Simulation summary

Q: What does DFT (LDA) give for hexagonal CoNbS4 in P-6m2?
A: The D(E) averaged from about 0.2 eV below to about 0.2 eV above EF is 0.763 states/eV per atom.

Q: What does PBE+D3(BJ) give for rhombohedral CuScSbCl in R3m (remark: doubtful)?
A: The D(E) averaged from about 0.2 eV below to about 0.2 eV above EF is 0.355 states/eV per atom.

Q: What does LAK give for simple cubic Sb (remark: doubtful)?
A: The D(E) averaged from about 0.2 eV below to about 0.2 eV above EF is 0.435 states/eV per atom.

Q: What does DFT (LDA) give for Heusler LiAg2In?
A: The D(E) averaged from about 0.2 eV below to about 0.2 eV above EF is 0.261 states/eV per atom and the Fermi velocity averaged over the Fermi surface is 12.98 10⁵ m/s.